Q: What does a mean-field microkinetic model on r2SCAN+rVV10//rev-vdW-DF2 (worse than guessing on published processes) give for thermal ABC-type ALD of NbSi<sub>2</sub> (A = NbBr<sub>5</sub>, B = SiHCl<sub>3</sub>, C = H<sub>2</sub>) on Si-terminated NbSi<sub>2</sub>(10-12) (doses: 10 Pa for 2 s then 100 Pa for 10 s then 100 Pa for 10 s, with 5 s purges) (remark: this model missed its lab check; some by-products' volatility is assumed; saturation is unsure, as dense layers rebuild the surface; no growth of NbSi2, with solid Nb3Br8 favoured; that may be false, as this functional puts deposition too far uphill)?
A: The net Nb gain per ALD cycle at a substrate temperature of 100 °C is 0.00 atoms/nm² and the net Si gain per ALD cycle at a substrate temperature of 100 °C is 0.00 atoms/nm².